{"compound": "orthorhombic ordered Ba0.25Sr0.25Ca0.5S", "space_group": "Imma, orthorhombic", "method": "r2SCAN+rVV10 and r2SCAN", "mean longitudinal polar phonon [meV]": 38}
{"compound": "hexagonal BaAgAs", "space_group": "P63/mmc, hexagonal", "method": "r2SCAN+rVV10 and r2SCAN", "mean longitudinal polar phonon [meV]": 18}
{"compound": "monoclinic Sb4O5Br2", "space_group": "P21/c, monoclinic", "method": "r²SCAN", "mean longitudinal polar phonon [meV]": 32}
{"compound": "orthorhombic Ba2YInS5", "space_group": "Cmc21, orthorhombic", "method": "r2SCAN+rVV10 and r2SCAN", "mean longitudinal polar phonon [meV]": 32}
{"compound": "monoclinic zinc diphosphide", "method": "r²SCAN", "mean longitudinal polar phonon [meV]": 31}
{"compound": "cubic IrSbTe", "space_group": "P213, cubic", "method": "r²SCAN", "mean longitudinal polar phonon [meV]": 24}
{"compound": "tetragonal strontium zirconium oxide (SrZrO3)", "space_group": "P4/mbm, tetragonal", "method": "r²SCAN", "mean longitudinal polar phonon [meV]": 62}
{"compound": "orthorhombic dipotassium trisulfide (K2S3)", "space_group": "Cmc21, orthorhombic", "method": "r2SCAN+rVV10 and r2SCAN", "mean longitudinal polar phonon [meV]": 23}
{"compound": "monoclinic Ge4SiS6", "space_group": "Cc, monoclinic", "method": "r2SCAN+rVV10 and r2SCAN", "mean longitudinal polar phonon [meV]": 29}
{"compound": "orthorhombic PtGeSe", "space_group": "Pca21, orthorhombic", "method": "r²SCAN", "mean longitudinal polar phonon [meV]": 26}
{"compound": "Pb3GeO5", "space_group": "P21", "method": "r²SCAN", "mean longitudinal polar phonon [meV]": 41}
{"compound": "monoclinic ordered GeSe0.5S1.5", "space_group": "Cm, monoclinic", "method": "r2SCAN+rVV10 and r2SCAN", "mean longitudinal polar phonon [meV]": 42}